rev-vdW-DF2//r²SCAN+rVV10 gives the reaction Hf(NEtMe)4 → Hf(NEtMe)3* + NEtMe* (with further changes of bonds; Hf(NEtMe)4 = tetrakis(ethylmethylamido)hafnium) on hydroxylated monoclinic HfO2(-111), with 2.3 terminal OH and 2.3 bridging OH per nm² (1.31 nm² cell) (remark: not checked against measurements; other bonds change too) a reaction energy with the products still adsorbed and the surface annealed, referenced to the separated reactants of -2.80 eV.

transition-state theory on r²SCAN+rVV10 gives the reaction CH3O3S* + H2 → MeSO3H + H* at a full inhibitor layer of methanesulfonic acid (bound by MeSO3H → CH3SO3* + ½ H2; 5.6 per nm²) on bare TiN(100) (1.78 nm² cell, gas at 10 Pa) (remark: this method missed its lab check on layers' densities and losses) a decadic logarithm of the rate constant for release of the gaseous product from the surface in s⁻¹ at 250 °C of 8.4 and a base-10 logarithm of the reactive sticking coefficient, 250 °C of -28.8.

transition-state theory on rev-vdW-DF2//r²SCAN+rVV10 gives the reaction O-[C3H9Si]* + Si(NCO)4 → O-Si(NCO)3* + [C3H9Si]NCO at a full inhibitor layer of (dimethylamino)trimethylsilane (bound by SiMe3(NMe2) + H* → SiC3H9* + C2H7N; 2.8 per nm²) on a-SiO2 with an OH site density of 4.1 sites/nm² (1.45 nm² surface unit cell, gas-phase pressure of 10 Pa) (remark: not checked against measurements; an unconfirmed saddle; one patch of a glass that a learned potential made; the separated products may be too high; the slab has a lower form; with estimated vibrations) a log10 of the net rate per site in s⁻¹ at 150 °C, for this reaction in the absence of competing ones of -25.9, a log10 of the net rate per site in s⁻¹ at 250 °C, for this reaction in the absence of competing ones of -21.7 and a log10 of the net rate per site in s⁻¹ at 350 °C, for this reaction in the absence of competing ones of -18.8.

transition-state theory on rev-vdW-DF2//r²SCAN+rVV10 gives the reaction Hf(MeCp)2Me2 → Hf(MeCp)Me2* + MeCp* (Hf(MeCp)2Me2 = dimethylbis(methylcyclopentadienyl)hafnium) at a full inhibitor layer of butanethiol (bound by BuSH → C4H9S* + ½ H2; 6.1 per nm²), less one molecule per cell, on pristine W(110) (1.48 nm² surface unit cell, gas-phase pressure of 10 Pa) (remark: not checked against measurements; from a constrained structure, not a true saddle; the final products' energy is unknown; the inhibitors move aside, over an unknown barrier; the reference layer relaxed to a lower form; with estimated vibrations) a log10 of the net rate per site in s⁻¹ at 150 °C, for this reaction in the absence of competing ones of -73.3, a log10 of the net rate per site in s⁻¹ at 250 °C, for this reaction in the absence of competing ones of -59.9 and a log10 of the net rate per site in s⁻¹ at 350 °C, for this reaction in the absence of competing ones of -50.8.

transition-state theory on r²SCAN+rVV10 predicts that the reaction HfCp2Me2 → Hf(C5H5)2Me* + Me* (HfCp2Me2 = bis(cyclopentadienyl)dimethylhafnium) on pristine Cu(111) (0.88 nm² surface unit cell, gas-phase pressure of 10 Pa) (remark: this method missed its lab check on sticking probabilities; an approximate top, which may be no true saddle; an unconfirmed saddle; with estimated vibrations) has a log k (base 10, k in s⁻¹) for the surface reaction from the adsorbed state at 250 °C of 6.0.